| Compound | Space group | Case | observed | Functional | Magnetic moment [μ_B/atom] |
|---|---|---|---|---|---|
| B2 CoFe | Pm-3m | -3% uniaxial strain along [110], other dimensions held | unstrained CoFe (Pm-3m): saturation moment per atom 2.42 μB (ordered alloy) | PBEsol | 2.2 |